Calculated properties

We ran OFR2 on Al2 C2 N1 Ti5 (space group No. 166) (remark: doubtful: it includes the strain energy of another functional's geometry) and found that its formation energy is -1.06 eV atom⁻¹.

We ran r2SCAN on I6 Sn1 Tl2 (space group No. 225) and found that its formation energy is -0.68 eV atom⁻¹.

We ran vdW-DF3-opt1 on Ge1 La1 Pd2 Sb1 (space group No. 129) and found that its formation energy is -0.90 eV atom⁻¹.

When Mg8TiSi3O16 (space group Pm) is calculated with PBEsol, the formation energy is -2.93 eV atom⁻¹.

We ran SevenNet-l3i5 (machine-learned potential) on Pt3Cu5 (space group Cmmm) and found that its formation energy is -0.16 eV atom⁻¹.

When Nb3Co2NiSi3 (space group P3m1) is calculated with PBEsol, the formation energy is -0.34 eV atom⁻¹.

When Nb1 Ni2 (space group No. 139) is calculated with HSE06, the formation energy is -0.22 eV atom⁻¹.

We ran HSE06 on Ca1 Co2 Sn2 (space group No. 139) and found that its formation energy is 0.05 eV atom⁻¹.

When TiSn2Se3S3 (space group R3) is calculated with HSE06+D3(BJ) (remark: doubtful: it includes the strain energy of another functional's geometry), the formation energy is -0.73 eV atom⁻¹.

When Al1 As1 B2 N2 (space group No. 42) is calculated with LDA (remark: doubtful: it includes the strain energy of another functional's geometry), the formation energy is -0.66 eV atom⁻¹.

We ran MACE-MPA-0 (machine-learned potential) on Cd1 S1 Zr3 (space group No. 63) and found that its formation energy is -0.70 eV atom⁻¹.

We ran LDA on Ga7 Nb10 (space group No. 162) (remark: doubtful: it includes the strain energy of another functional's geometry) and found that its formation energy is -0.34 eV atom⁻¹.

We ran r2SCAN on LaCuSbS (space group R-3m) and found that its formation energy is -1.17 eV atom⁻¹.

When Ga2 In3 P5 (space group No. 123) is calculated with r2SCAN, the formation energy is 0.08 eV atom⁻¹.

When Mg2 Sr1 Zn6 (space group No. 71) is calculated with MACE-MPA-0 (machine-learned potential), the formation energy is -0.11 eV atom⁻¹.

When In5AlP3Sb3 (space group P3m1) is calculated with PBEsol, the formation energy is -0.11 eV atom⁻¹.

We ran PET-OMat-S (machine-learned potential) on Ba5 Ca2 Sr3 Zn2 (space group No. 107) (I4mm chemical order, 47% hetero-pairs) and found that its formation energy is -0.06 eV atom⁻¹.

When Hf6ZrTiO2 (space group P4/mmm) is calculated with SevenNet-l3i5 (machine-learned potential), the formation energy is -0.89 eV atom⁻¹.

When Mo2Ru3 (space group I4/mmm) is calculated with LDA (remark: doubtful: it includes the strain energy of another functional's geometry), the formation energy is 0.29 eV atom⁻¹.

We ran MACE-MPA-0 (machine-learned potential) on Cd1 Mg4 S6 Sn1 (space group No. 10) and found that its formation energy is -1.06 eV atom⁻¹.

We ran rev-vdW-DF2 on Sb1 Se2 (space group No. 205) and found that its formation energy is -0.02 eV atom⁻¹.

When Ga1 In1 Nb2 Pd4 (space group No. 47) is calculated with r2SCAN, the formation energy is -0.41 eV atom⁻¹.

In the lab, NbS2 (phase not stated) shows a formation enthalpy of -356 kJ/mol (298.15 K). When 2H-NbS2 (space group P63/mmc) is calculated with PET-OMAD-S (machine-learned potential) (remark: doubtful: it includes the strain energy of another functional's geometry), the formation energy is -1.12 eV atom⁻¹.

We ran HSE06 on Ge1 Sc2 Te4 (space group No. 119) (remark: doubtful: it includes the strain energy of another functional's geometry) and found that its formation energy is -0.96 eV atom⁻¹.